Simulation summary

tungstenite (WS₂) (P6₃/mmc), molybdenum-carbon pair (Mo_W–C_S), 2H polytype, at the measured lattice, charge 0, atom: W with 1 C at 2.02 Å and 5 S at 2.41 to 2.43 Å, 2.0 Å from the defect / PBEsol ΔSCF on r2SCAN geometries (remark: such values missed their lab check, which had only other elements) / E_B(W 4f) − E_B(W 4f, perfect crystal) -0.19 eV
bare Si(100) p(2×2) surface with tilted dimers, Mg atom (in C5H5Mg; bonded to 5 C, and to 2 Si of the surface) of the adsorbed product of the step MgCp2 → Mg(C5H5)* + C5H5*, surface coverage 0.85 nm⁻² / HSE06 ΔSCF on r2SCAN+rVV10 geometries (remark: its lab check passed, but had no case like this; its calibration, in a metal, may not carry over; the product may have lower forms) / binding energy E_b of the magnesium 2p3/2 level with respect to the vacuum level of the surface without adsorbates (calibrated to one measured line) 55.21 eV
a-In–Ga–Zn–O with cation ratio In:Ga:Zn = 3:2:1, In atom (bonded to 5 O; 3.41 Å from the defect) at interstitial H (charge -1; as a hydroxyl; nearest metals Ga at 2.3 Å, Ga at 2.6 Å, Zn at 2.6 Å, Ga at 2.7 Å and In at 2.9 Å) / LAK on r2SCAN geometries (remark: such values missed their lab check, which had only other elements; a learned potential made the glass; it may ionize in a larger cell; metals trap two of the electrons, and in HSE06 such forms are almost never as stable as charge +1) / ¹¹⁵In NMR quadrupolar coupling parameter C_Q 203 MHz
amorphous In-Ga-Zn oxide (In:Ga:Zn = 1:4:1), Ga atom (with a share of the trapped electrons; neighbours O at 1.90, 1.95 and 1.97 Å; nearest metal Ga at 2.46 Å; 1.67 Å from the defect) at an O vacancy (charge 0; the missing O was bonded to 3 Ga; nearest metals Ga at 1.4 Å, Ga at 1.7 Å, Ga at 2.0 Å, Ga at 3.3 Å and Ga at 3.7 Å) / r2SCAN meta-GGA (remark: such values missed their lab check; a learned potential made the glass; includes a lasting rearrangement of the glass) / ⁷¹Ga NMR quadrupolar coupling parameter C_Q -26.8 MHz / EFG asymmetry parameter η 0.87
pristine monoclinic ZrO₂(1̄11), surface O atom (bonded to 2 Zr, and to Si of the adsorbate; 0.2 Å above the adsorbate-free surface's top heavy atom) beside reacted SiH3Cl (split into SiH3 (on O) and Cl (on Zr)), surface coverage 0.75 nm⁻² / HSE06 ΔSCF on r2SCAN+rVV10 geometries (remark: its lab check passed, but had no case like this; other products may be lower) / binding energy E_b of the oxygen 1s level with respect to the vacuum level of the surface without adsorbates (calibrated to one measured line) 536.20 eV / O 1s core-level shift with respect to the substrate line 1.02 eV
amorphous indium-gallium oxide (1:5 In:Ga), Ga atom (bonded to 4 O; 3.83 Å from the defect) at an O vacancy with one H 2.2 Å away (charge -1; as H on metal; the missing O was bonded to 3 Ga; the metals nearest to the vacant site are Ga at 1.5 Å, Ga at 1.6 Å, Ga at 2.2 Å, In at 3.2 Å and Ga at 3.4 Å) / LAK on r2SCAN geometries (remark: such values missed their lab check; a learned potential made the glass; metals trap two of the electrons, and in HSE06 such forms are almost never as stable as charge +1) / ⁷¹Ga NMR quadrupolar coupling parameter C_Q 18.5 MHz
a-In–Ga–Zn–O with cation ratio In:Ga:Zn = 3:1:2, In atom (with a share of the trapped electrons; neighbours O at 2.23, 2.34, 2.36 and 2.60 Å; nearest metal In at 3.09 Å; 1.5 Å from the defect) at an O vacancy with one H 4.4 Å away (charge -1; as H on metal; the missing O was bonded to 3 In; the metals nearest to the vacant site are In at 1.5 Å, In at 2.2 Å, Ga at 2.5 Å, In at 2.7 Å and In at 3.5 Å) / LAK ΔSCF on r2SCAN geometries (remark: not checked against measurements; a learned potential made the glass; it may ionize in a larger cell; metals trap two of the electrons, and in HSE06 such forms are almost never as stable as charge +1; includes a lasting rearrangement of the glass; without the cell's charged background, about 0.2 eV higher per unit of positive charge) / ΔBE(In 3d) relative to the In mean in the defect-free film -0.26 eV
a-In–Ga–Zn–O with cation ratio In:Ga:Zn = 4:1:1, O atom (bonded to 3 In and 1 Zn; 2.02 Å from the defect) at an O vacancy holding two H (charge +2; as one H on metal and a hydroxyl; the missing O was bonded to 3 In; nearest metals In at 2.1 Å, In at 2.1 Å, In at 2.2 Å, In at 3.0 Å and In at 3.5 Å) / r2SCAN meta-GGA (remark: such values missed their lab check; a learned potential made the glass; the structure isn't a minimum in HSE06; the sign means little, as η is near 1) / ¹⁷O quadrupole coupling constant (C_Q) 1.96 MHz / EFG asymmetry parameter η 0.97
Y- and Mo-codoped o-HfO₂ (Pca2₁), Y at 6.25% and Mo at 3.12% of the cation sublattice, at zero stress, single quasirandom Hf₂₉Y₂MoO₆₄ supercell without domain walls, tensor axes: 1 long axis, 3 along P (P = 0 in fluorite) / DFT (PBEsol) (remark: not checked against measurements) / piezoelectric stress coefficient e33 -1.43 C/m² / piezoelectric stress coefficient e31 -1.84 C/m² / piezoelectric stress coefficient e32 -1.55 C/m² / piezoelectric stress coefficient e15 -0.25 C/m² / piezoelectric stress coefficient e24 0.72 C/m²
Pd_Ta substitutional defect in amorphous Ir₄₅Ta₅₅, mean across local environments, one per site / r2SCAN meta-GGA (remark: this method missed its lab check; a learned potential made the glass; only 1 site gave a value; sites were chosen for an easy hop of the host's atom) / activation energy offset from tantalum self-diffusion by vacancy hopping (migration energy difference minus vacancy binding energy) -0.07 eV
monoclinic Ga₂O₃, iron-fluorine pair (Fe_Ga–F_O), lowest-energy configuration for each charge state / HSE06 hybrid DFT (remark: the pair may not be bound; not checked against measurements) / trap level E_t − E_v (2+/1+) 0.32 eV / pressure coefficient of the (+2/+1) charge transition level with respect to the valence band edge 14 meV/GPa / pressure coefficient of E_C − ε(+2/+1) 32 meV/GPa
Si₂N₂O, struck O lattice atom, sinoite structure, axes c < b < a, PKA bonded to 2 Si, 200-atom supercell, 0 K, recoil about 3° off [010] and 74° from the nearest bond direction, impact parameter 1.6 Å to the Si atom 0.4 Å ahead, single trajectory at 18.8 eV PKA energy / r2SCAN molecular dynamics / distance between the recoiling atom and its original site 312.31 fs into the recoil 5.52 Å
monolayer GaInS₃ in the α-In₂Se₃ structure with atomic sequence S–Ga–S–In–S from bottom to top, initialized polar with the tetrahedrally coordinated metal underneath the octahedrally coordinated one, then relaxed / DFT (PBEsol) (remark: not checked against measurements) / absolute VBM position (referenced to the vacuum above) -6.839 eV / conduction band edge E_c relative to the vacuum level on the upper side -5.913 eV
amorphous In-Ga-Zn oxide (In:Ga:Zn = 5:1:6), O atom (of a hydroxyl; neighbours Zn at 2.01 Å (which has 4 O), In at 2.21 Å (6 O), In at 2.22 Å (6 O); H at 0.984 Å; 0.98 Å from the defect) at interstitial H (charge +1; as a hydroxyl; nearest metals Zn at 2.4 Å, Ga at 2.5 Å, In at 2.7 Å, In at 2.7 Å and In at 3.0 Å) / r2SCAN meta-GGA (remark: such values missed their lab check; a learned potential made the glass; includes a lasting rearrangement of the glass) / ¹⁷O quadrupole coupling constant (C_Q) -5.21 MHz / EFG asymmetry parameter η 0.11
zinc-blende GaAs (F-43m), interstitial Ta, charge +2, spin 3/2, about Td symmetry, nucleus: As with 4 Ga at 2.45 to 2.46 Å, 6.34 Å from the atom with the most spin, mean of 24 alike / r2SCAN on HSE06 geometries (remark: the isotropic part lacks core polarization; in a test radical the isotropic part was over 25% off the all-electron value) / Fermi contact hyperfine constant of ⁷⁵As 2.33 MHz / axial component T of the As-75 hyperfine tensor (A∥ = a_iso + 2T) 0.42 MHz
AlN, hydrogen-beryllium pair (Hᵢ–Be_Al), charge state 0 / r2SCAN meta-GGA (remark: such values missed their lab check, which had only other elements) / mean initial-state Al 2p binding energy shift of 3 atoms at 3.0 Å from the defect centre, relative to the pristine crystal 0.03 eV / mean initial-state Al 2p binding energy shift of 3 atoms at 3.1 Å from the defect centre, relative to the pristine crystal -0.03 eV / mean initial-state Al 2p binding energy shift of 3 atoms at 3.3 Å from the defect centre, relative to the pristine crystal -0.05 eV / Al 2p E_B(defective) − E_B(pristine) in the initial-state picture for an atom 5.2 Å from the defect centre 0.08 eV
cubic Y₂O₃ (Ia3̄), zirconium-silicon pair (Zr_Y–Si_Y), charge 0, C1 symmetry, local vibrational mode: the 3rd highest of 3 / r2SCAN meta-GGA (remark: its lab check passed, but had no case like this) / isotopic shift Δν in the harmonic approximation (³⁰Si relative to ²⁸Si at the Si atom of the defect) -4.9 cm⁻¹
amorphous In-Zn oxide (In:Zn = 2:1), In atom (bonded to 5 O; 2.98 Å from the defect) at interstitial H (charge -1; as H on metal; nearest metals In at 1.8 Å, Zn at 2.2 Å, Zn at 2.5 Å, In at 2.7 Å and In at 3.0 Å) / LAK on r2SCAN geometries (remark: such values missed their lab check, which had only other elements; a learned potential made the glass; usually not the lowest form at this charge; includes a lasting rearrangement of the glass) / ¹¹⁵In NMR quadrupolar coupling parameter C_Q -162 MHz
the aqueous cleavage of the Ge-N bond of GeF3-NH2 (a cluster model of the oxidised surface of a nitride of Ge) by HCl, 3 further explicit waters, etchant at 1 mol/L, its parts already together, associative path / r2SCAN-D4/SMD//B3LYP-D4 (remark: this method missed its lab check) / Gibbs free energy barrier at 25 °C (largest rise from the reactants or any preceding minimum) 81.6 kJ/mol / log10(k_Eyring/s⁻¹) per bond at 25 °C with 1 mol/L pre-associated etchant -1.5
rutile TiO₂, osmium-for-titanium substitution (Os_Ti), charge +1, spin 3/2, about D2h symmetry, nucleus: Os with 6 O at 1.94 to 1.96 Å, part of the defect and with the most spin / r2SCAN on HSE06 geometries (remark: transition-metal guests' couplings missed their lab check; the orbital term is left out, and may be large; the isotropic part lacks core polarization; in a test radical the isotropic part was over 25% off the all-electron value) / ¹⁸⁹Os anisotropic hyperfine parameter b (A_∥ = a + 2b) -1.63 MHz
an extra Cl atom in amorphous Mo2C, in one cell, at the highest saddle of the easiest endless path, with nearby atoms Mo 2.34, Mo 2.39, Mo 2.39, Mo 2.53, C 2.64, Mo 2.87 Å away, without zero-point energy / r2SCAN meta-GGA (remark: not checked against measurements; the glass itself settled at a site, which makes this unsure; a site's energy may be too low, if the glass itself settled; a most stable site has a host atom moved to another place, and a lower one may have been missed; an unconverged hop may be higher; for H in metallic glasses such barriers are mostly above the measured ones; a learned potential made the glass) / energy barrier to diffusion E_diff 3.22 eV
the gas-phase protolysis RhF6 + HCOOH → Rh(HCOO)F5 + HF / transition-state theory with Eckart tunneling on PBE0-D3(BJ)//ωB97X-D3(BJ) (remark: the same calculation in ωB97M-V missed its lab check on rates; another path may be far faster) / log10 k_HPL at 100 °C (k in cm³/molecule/s) -27.7 / log10 k_HPL at 200 °C (k in cm³/molecule/s) -24.6 / log10 k_HPL at 300 °C (k in cm³/molecule/s) -22.5 / log10 k_HPL at 400 °C (k in cm³/molecule/s) -21.0
Ir_Co in the outermost plane of the ferromagnetic Co(0001) surface / RPBE on rescaled rev-vdW-DF2 geometries (remark: the same calculation in rev-vdW-DF2 missed its lab check on pure metals) / Ir-on-Co substitutional formation energy E_form with chemical potentials from the elemental solids (Co ferromagnetic) -0.11 eV / solute segregation energy (zero at the corresponding site 4.0 Å deep, negative where this site is more stable) -0.19 eV
InGaZnO₄ (P2/m), vacancy-tungsten pair (V_Zn–W_In), ordered cation arrangement, at the In site with 6 O nearest neighbours, mean distance 2.19 Å, net magnetization 1 μB in charge state +2 and 0 μB in charge state +1 / DD-r2SCAN + one-dimensional multiphonon theory with HSE06 coupling (remark: the carrier changes its orbital on the way; other routes probably dominate; such values missed their lab check badly, and real capture can be far faster) / direct multiphonon-emission cross section for conduction-band electron capture at 300 K, q = +2 1e-21 cm²